Computed values

Q: What does r2SCAN+rVV10 give for a slab model of the antipolar orthorhombic Pbca Hf0.5Zr0.5O2 (001) surface (free-standing, 6 cation layers) (indexed on a 10.0 × 5.2 × 5.1 Å cell, Hf and Zr in alternate planes, bare, doped with 2 Gd for Hf and 1 O vacancy per 53 Å² cell, dopants in the outermost cation layer) (remark: this method missed its lab check; includes a lasting rearrangement of the host; the doped film is only metastable with the dopants in the middle; includes a rearrangement of a face with the dopants in the middle)?
A: The segregation energy from the film's middle (negative if favorable) is -0.768 eV per Gd.